Computed values

Rb₃NaAuICl₂ [#6]
functional: r²SCAN
density: 3.768 g/cm³
mean distance to the nearest neighbour: 3.196 Å
lattice constant a: 8.156 Å
lattice constant b: 4.650 Å
lattice constant c: 8.323 Å
β of the conventional cell: 109.7 °

LuZrSbO₆ [#149]
functional: r²SCAN
density: 6.901 g/cm³
mean distance to the nearest neighbour: 2.035 Å
lattice constant a: 5.338 Å
lattice constant c: 4.719 Å
mean distance from the Zr site to its 6 nearest neighbours: 2.101 Å

Fr₂KAsH₂F₄ [#139]
functional: r²SCAN
density: 5.272 g/cm³
mean distance to the nearest neighbour: 2.330 Å
lattice constant a: 6.589 Å
lattice constant c: 9.258 Å
mean distance from the As site to its 6 nearest neighbours: 2.030 Å

In₅As₂Sb₃ [#119]
functional: r²SCAN
density: 5.576 g/cm³
mean distance to the nearest neighbour: 2.750 Å
lattice constant a: 4.520 Å
lattice constant c: 31.76 Å
mean distance from the In site to its 4 nearest neighbours: 2.763 Å

Sc₂CuO₄ [#130]
functional: r²SCAN
remark: not the ground state
density: 4.607 g/cm³
mean distance to the nearest neighbour: 1.976 Å
lattice constant a: 7.474 Å
lattice constant c: 5.612 Å
mean distance from the Sc site to its 4 nearest neighbours: 2.125 Å

Sn₄ZrS₅Se₅ [#156]
functional: r2SCAN+D3(BJ)
density: 5.066 g/cm³
mean distance to the nearest neighbour: 2.627 Å
lattice constant a: 3.739 Å
lattice constant c: 30.35 Å
mean distance from the Sn site to its 6 nearest neighbours: 2.640 Å

ZrSiCSn [#156]
functional: r²SCAN
density: 5.419 g/cm³
mean distance to the nearest neighbour: 2.139 Å
lattice constant a: 3.355 Å
lattice constant c: 7.859 Å
mean distance from the Zr site to its 4 nearest neighbours: 2.882 Å

WTiS₂Se₂ [#160]
functional: r2SCAN+rVV10
density: 6.296 g/cm³
mean distance to the nearest neighbour: 2.458 Å
lattice constant a: 3.315 Å
lattice constant c: 37.72 Å
mean distance from the Ti site to its 6 nearest neighbours: 2.476 Å

Mn₂FePt₉ [#164]
functional: GGA-PBEsol
density: 18.37 g/cm³
mean distance to the nearest neighbour: 2.728 Å
lattice constant a: 5.468 Å
lattice constant c: 6.708 Å
mean distance from the Fe site to its 12 nearest neighbours: 2.731 Å

KAuSeS [#26]
functional: r²SCAN
density: 5.463 g/cm³
mean distance to the nearest neighbour: 2.647 Å
lattice constant a: 3.601 Å
lattice constant b: 7.672 Å
lattice constant c: 7.637 Å
mean distance from Se to its 2 nearest neighbours: 2.473 Å

Bi2Se3 [P-3m1]
functional: r2SCAN+D3(BJ)
density: 7.363 g/cm³
mean distance to the nearest neighbour: 2.894 Å
lattice constant a: 4.136 Å
lattice constant c: 9.969 Å
mean distance from the Bi site to its 6 nearest neighbours: 2.961 Å
experimental value: Bi2Se3 (tetradymite, R-3m): density = 7.51 g/cm³

VCo3Ga4 [P4/mmm]
functional: r²SCAN
density: 8.701 g/cm³
mean distance to the nearest neighbour: 2.482 Å
lattice constant a: 2.803 Å
lattice constant c: 12.31 Å
mean distance from the V site to its 14 nearest neighbours: 2.795 Å

CsTlSe [#129]
functional: HSE06
density: 5.837 g/cm³
mean distance to the nearest neighbour: 3.401 Å
lattice constant a: 5.240 Å
lattice constant c: 8.627 Å
mean distance from the Tl site to its 4 nearest neighbours: 3.275 Å

NbNi₄Ga [#2]
functional: r²SCAN
density: 9.035 g/cm³
mean distance to the nearest neighbour: 2.531 Å
mean distance from Nb to its 12 nearest neighbours: 2.589 Å

V₂WNb₂ [#166]
functional: r²SCAN
density: 10.03 g/cm³
mean distance to the nearest neighbour: 2.695 Å
lattice constant a: 4.432 Å
lattice constant c: 13.77 Å
mean distance from the Nb site to its 8 nearest neighbours: 2.731 Å

Hf3TaN4 [P4/mmm]
functional: r²SCAN
density: 14.14 g/cm³
mean distance to the nearest neighbour: 2.224 Å
lattice constant a: 3.176 Å
lattice constant c: 8.993 Å
mean distance from the Ta site to its 6 nearest neighbours: 2.248 Å